In-Ga-Zn oxide (amorphous, 1:2:1 metal atomic ratio), In atom (bonded to 5 O and 1 H; to 5 O without the defect; 2.08 Å from the defect) at interstitial H (charge -1; as H on metal; nearest metals Ga at 1.6 Å, In at 2.1 Å, Zn at 2.9 Å, Zn at 3.4 Å and Zn at 3.4 Å) by LAK on r2SCAN geometries (remark: such values missed their lab check, which had only other elements; a learned potential made the glass; usually not the lowest form at this charge; includes a lasting rearrangement of the glass) -> ¹¹⁵In NMR quadrupolar coupling parameter C_Q -312 MHz
amorphous In-Zn oxide (In:Zn = 1:1), In atom (bonded to 5 O; 2.62 Å from the defect) at an O vacancy (charge 0; the missing O was bonded to 2 In and 2 Zn; nearest metals In at 1.4 Å, Zn at 1.7 Å, In at 2.6 Å, Zn at 2.7 Å and Zn at 3.0 Å) by r2SCAN meta-GGA (remark: such values missed their lab check, which had only other elements; a learned potential made the glass; it may ionize in a larger cell) -> ¹¹⁵In NMR quadrupolar coupling parameter C_Q -159 MHz, electric field gradient asymmetry parameter 0.64
amorphous InZnO_x (In/Zn = 2/1), In atom (bonded to 6 O; 3.30 Å from the defect) at interstitial H (charge +1; as a hydroxyl; nearest metals In at 2.6 Å, In at 2.7 Å, In at 2.7 Å, Zn at 2.8 Å and In at 2.9 Å) by HSE06 on r2SCAN geometries (remark: such values missed their lab check, which had only other elements; a learned potential made the glass; includes a lasting rearrangement of the glass) -> ¹¹⁵In NMR quadrupolar coupling parameter C_Q 192 MHz
amorphous In-Ga oxide (In:Ga = 2:1), In atom (bonded to 4 O and 1 H; to 6 O without the defect; 1.93 Å from the defect) at interstitial H (charge -1; as H on metal; nearest metals In at 1.8 Å, In at 1.9 Å, In at 2.9 Å, In at 3.0 Å and Ga at 3.7 Å) by HSE06 on r2SCAN geometries (remark: such values missed their lab check, which had only other elements; a learned potential made the glass; usually not the lowest form at this charge) -> ¹¹⁵In NMR quadrupolar coupling parameter C_Q -202 MHz